Tl₄SnSe₃ (space group I4/mcm, No. 140) / HSE06 hybrid DFT / calculated band gap 0.00 eV
TlSeH (space group Pbcm) / r2SCAN meta-GGA / calculated band gap 1.34 eV